r²SCAN run on tetragonal SrMgAgSn2 (100) (space group No. 119), 13.8 Å film finished: density of states within about 0.2 eV of the Fermi energy = 0.243 states/eV per atom
TM run on hexagonal Be2Hf (11-20) (space group No. 191), 11.3 Å film finished: density of states within about 0.2 eV of the Fermi energy = 0.874 states/eV per atom
HSE06 run on tetragonal CeRu2P2 (100) (space group No. 139), 4.0 Å film finished: density of states within about 0.2 eV of the Fermi energy = 0.291 states/eV per atom
HSE06 run on cubic MgZrCo2 (110) (space group No. 225), 4.3 Å film finished: density of states within about 0.2 eV of the Fermi energy = 0.649 states/eV per atom
GGA-PBEsol run on rhombohedral Ti2InN (11-20) (space group No. 166), 6.1 Å film finished: density of states within about 0.2 eV of the Fermi energy = 0.690 states/eV per atom
LDA run on orthorhombic CuAl5 (110) (space group No. 47), 6.7 Å film finished: density of states within about 0.2 eV of the Fermi energy = 0.465 states/eV per atom
rVV10 run on HfTi2VSe8 (space group P2/m), sheet, 2 layers finished: density of states within about 0.2 eV of the Fermi energy = 0.438 states/eV per atom, electron spin polarization in an energy window around E_F = 74.04 %, max. atomic spin moment m_s = 1.214 μ_B
GGA-PBEsol run on tetragonal Nb4ZnSi (101) (space group No. 124), 7.8 Å film finished: density of states within about 0.2 eV of the Fermi energy = 0.902 states/eV per atom